{"formula": "CrI2Cl", "case": "sheet", "xc": "PBE", "average distance from each atom to its closest neighbor [Å]": 2.556, "out-of-plane distance between the outermost atoms [Å]": 3.400, "cell parameter a [Å]": 6.553, "b-axis lattice constant [Å]": 11.80, "mean interatomic distance between chlorine and its 2 nearest neighbouring atoms [Å]": 2.392, "mean interatomic distance between iodine and its 2 nearest neighbouring atoms [Å]": 2.725}
{"formula": "BaSeS", "sg": "Cc, monoclinic", "case": "(010)-oriented surface, thickness t = 9.6 Å", "xc": "PBEsol", "average distance from each atom to its closest neighbor [Å]": 2.527, "slab thickness between the outermost nuclei [Å]": 7.739, "smallest interatomic separation [Å]": 2.230}
{"formula": "Ge₂BiSb₃Te₈", "sg": "Cm, monoclinic", "case": "sheet, 1 layer thick", "xc": "rev-vdW-DF2", "average distance from each atom to its closest neighbor [Å]": 2.964, "out-of-plane distance between the outermost atoms [Å]": 11.21, "cell parameter a [Å]": 4.250, "b-axis lattice constant [Å]": 7.365}
{"formula": "monoclinic GaAlO₃", "case": "(100)-oriented surface, thickness t = 11.7 Å", "xc": "PBEsol", "average distance from each atom to its closest neighbor [Å]": 1.844, "slab thickness between the outermost nuclei [Å]": 9.844, "smallest interatomic separation [Å]": 1.810}
{"formula": "RuAl₂", "sg": "I4/mmm, tetragonal", "case": "(110)-oriented surface, thickness t = 17.8 Å", "xc": "PBE", "average distance from each atom to its closest neighbor [Å]": 2.577, "slab thickness between the outermost nuclei [Å]": 15.72, "smallest interatomic separation [Å]": 2.521}
{"formula": "PtPdGe₂", "sg": "Pmn2₁, orthorhombic", "case": "(010)-oriented surface, thickness t = 11.6 Å", "xc": "PBE", "average distance from each atom to its closest neighbor [Å]": 2.519, "slab thickness between the outermost nuclei [Å]": 10.73, "smallest interatomic separation [Å]": 2.494}
{"formula": "NiSi2P3", "sg": "Imm2", "case": "(010) surface, 11.1 Å film", "xc": "PBEsol", "average distance from each atom to its closest neighbor [Å]": 2.240, "slab thickness between the outermost nuclei [Å]": 10.08, "smallest interatomic separation [Å]": 2.221}
{"formula": "ordered NiGe₀.₅Si₀.₅", "sg": "Pmm2, orthorhombic", "case": "(110)-oriented surface, thickness t = 6.9 Å", "xc": "PBE", "average distance from each atom to its closest neighbor [Å]": 2.357, "slab thickness between the outermost nuclei [Å]": 4.832, "smallest interatomic separation [Å]": 2.304}
{"formula": "B31 nickel monosilicide", "case": "(100)-oriented surface, thickness t = 5.1 Å", "xc": "PBE", "average distance from each atom to its closest neighbor [Å]": 2.280, "slab thickness between the outermost nuclei [Å]": 4.172, "smallest interatomic separation [Å]": 2.266}
{"formula": "titania", "sg": "P3₁21, trigonal", "case": "(10-11)-oriented surface, thickness t = 7.8 Å", "xc": "PBEsol", "average distance from each atom to its closest neighbor [Å]": 1.808, "slab thickness between the outermost nuclei [Å]": 5.213, "smallest interatomic separation [Å]": 1.796}
{"formula": "TiMo", "sg": "Cmmm", "case": "(010) surface, 4.6 Å film", "xc": "r2SCAN", "average distance from each atom to its closest neighbor [Å]": 2.637, "slab thickness between the outermost nuclei [Å]": 2.235, "smallest interatomic separation [Å]": 2.609}
{"formula": "HfVS₄", "sg": "P2/c, monoclinic", "case": "sheet, 2 ML", "xc": "PBE+D3(BJ)", "average distance from each atom to its closest neighbor [Å]": 2.395, "out-of-plane distance between the outermost atoms [Å]": 8.621, "average spacing between adjacent layers [Å]": 5.646}
{"formula": "CoAg", "sg": "P-6m2, hexagonal", "case": "(11-20)-oriented surface, thickness t = 5.3 Å", "xc": "PBEsol", "average distance from each atom to its closest neighbor [Å]": 2.404, "slab thickness between the outermost nuclei [Å]": 4.281, "smallest interatomic separation [Å]": 2.191}
{"formula": "Hf₂Au", "case": "(001) film, about 12 Å thick, with manganese in place of the outermost hafnium", "xc": "PBEsol", "average distance from each atom to its closest neighbor [Å]": 2.771, "out-of-plane distance between the outermost atoms [Å]": 8.689, "nearest-neighbour distance from a substitution site to the rest of the slab [Å]": 2.681}
{"formula": "CoCu", "sg": "C2/m, monoclinic", "case": "(100)-oriented surface, thickness t = 8.1 Å", "xc": "PBEsol", "average distance from each atom to its closest neighbor [Å]": 2.394, "slab thickness between the outermost nuclei [Å]": 6.219, "smallest interatomic separation [Å]": 2.344}
{"formula": "Hf₃S₅Se", "sg": "R3, rhombohedral", "case": "sheet, 3 ML", "xc": "r²SCAN+D3(BJ)", "average distance from each atom to its closest neighbor [Å]": 2.548, "out-of-plane distance between the outermost atoms [Å]": 14.99, "average spacing between adjacent layers [Å]": 5.977}